Simulation summary

interstitial O near the a-HfO2/a-InGa3Zn2O8 interface, 3.1 Å into the amorphous HfO2 from interface 1, bonded to 1 Hf + 2 O at charge +2, bonded to 4 Hf at charge -2
functional: HSE06
remark: one site in one model; includes a wider rearrangement of the stack; the defect moves or rebonds away from this site; not converged with the cell's size; its depth differs with its charge; this method missed its lab check; includes rebonding
mass-weighted distortion ΔQ (0/-2): 29.1 amu^½ Å

H2O on Ir(211) in the presence of preadsorbed acac (1.6 ligands/nm²), 1.82 nm² cell, acac: acetylacetonate
functional: r²SCAN+rVV10//rev-vdW-DF2
remark: the same calculation in rev-vdW-DF2 missed its lab check on clean surfaces; the layer rearranges into a lower form than its reference; the search may have missed a lower arrangement of the layer
energy of adsorption (negative = exothermic): -1.00 eV

hydroxylated ZnO(0001) (wurtzite) with 5.6 μ-OH per nm², reaction O-H* + SiCl4 → O-SiCl3* + HCl (first ligand exchange), 1.08 nm² cell
functional: r²SCAN+rVV10
remark: other bonds change too; the polar slab has an unscreened field
vibrational zero-point energy of the separated products relative to the separated reactants: -0.10 eV

rhenium [P63/mmc], free-standing (0001) nanofilm (thickness 0.45 nm), 2 atomic layers, 300 K, current along [1-100]
functional: PBEsol on rescaled r²SCAN geometries
remark: not checked against measurements
width-normalized ballistic conductance at ΔEF = -0.2 eV: 7.48 G₀/nm
width-normalized ballistic conductance at ΔEF = -0.1 eV: 7.71 G₀/nm
width-normalized ballistic conductance at ΔEF = +0.1 eV: 9.16 G₀/nm
width-normalized ballistic conductance at ΔEF = +0.2 eV: 8.49 G₀/nm